Computed values

Zn4BeO5 [P21] / r2SCAN / calculated VBM–CBM gap: 2.0 eV